Calculated properties

At the GGA-PBE level, Co2ZrSi6 [P-3m1] (under biaxial strain of +2% in the (11-20) plane, other dimensions fixed) shows an average nearest-neighbour interatomic distance of 2.373 Å, a shortest bond length from Zr to its first coordination sphere of 2.796 Å and a longest Zr bond length in the first coordination shell of 3.099 Å. According to PET-OMat-S (machine-learned potential), ruthenium sesquioxide [R-3c] has a wavenumber of the lowest-lying optical phonon at the Brillouin zone centre (negative if imaginary) of 182.6 cm-1.